Calculated properties

Crystal  Symmetry  Method  Mean atomic volume [Å^3/atom]
Al2MoO6  P4_2/mnm  r²SCAN  9.6